Simulation summary

formula  symmetry  case  method  result
orthorhombic VCoSi  Pnma  (010) surface plane, t_film = 5.3 Å  LDA  DOS near EF (about ±0.2 eV) 1.454 states/eV per atom
orthorhombic Mg6SiSn2  Immm  (001) surface plane, t_film = 21.0 Å  TPSS  ionization potential (IP) 3.89 eV
tetragonal GeSi2C2Sn  I-4m2  (100) surface plane, t_film = 5.3 Å  r2SCAN  electron work function 5.05 eV
cubic SiGe7  P-43m  -  PET-MAD-S 1.6 (machine-learned potential)  bulk modulus K 65 GPa